Calculated properties

Crystal	Space group	System	Functional	Result
3R-CrCuO2	-	-	Boltzmann equation in r²SCAN+U	relative contribution of phonon coherences to the lattice thermal conductivity at room temperature (BTE, r2SCAN+U) 0.22 %; average phonon linewidth-to-frequency ratio at room temperature from the Boltzmann transport equation with r2SCAN+U 0.92 %
Hf2Zr2N3	C2/m	-	DFT (r2SCAN)	magnetic moment 0.00 μB per atom
K3AlO3	C2/m	-	DFT (r2SCAN)	calculated density 2.66 g/cc; decomposition energy ΔE_d (compound minus competing phases) -20 meV atom⁻¹; cohesive energy (E_coh) 4.27 eV/atom
rhombohedral Cu3Ba3Si2	No. 166	-	rev-vdW-DF2	magnetic moment 0.00 μB per atom
Al5As3S3	Pmm2	-	r²SCAN+rVV10	incompressibility 54 GPa
monoclinic Ag2Ca4O7	No. 14	-	strained cells' levels (r²SCAN, without spin-orbit coupling)	deformation potential E_def of the valence band 1.9 eV
orthorhombic Sc4PSe3	No. 65	-	DFT-PBEsol	calculated density 4.81 g/cc; decomposition energy ΔE_d (compound minus competing phases) 8 meV atom⁻¹; density of states at the Fermi level 0.47 per eV per atom
tetragonal Be2SeS	No. 115	-	r²SCAN+rVV10	E_form -1.08 eV/atom
tetragonal Ga2BiSe4	No. 126	temperature: 300, grain: 20, mass of: Se, mass: 127.6	Boltzmann equation in r²SCAN+rVV10, with Se's mass set to 127.6	mean phonon thermal conductivity κ_ph for 20 nm grains at room temperature from the Boltzmann transport equation with r2SCAN force constants and an altered mass for one atomic species 0.98 W/(m·K)
cubic NiMg3O4	No. 221	-	r²SCAN+DMFT at 600 K with no U on the anions, paramagnetic, at long wavelengths	long-wavelength refractive index from DMFT 1.80
rhombohedral Pb2TeSe	No. 166	-	DFT (r2SCAN)	magnetic moment 0.00 μB per atom
Ga3O3(AsO4)	R3m	-	DFT (r2SCAN)	magnetic moment 0.00 μB per atom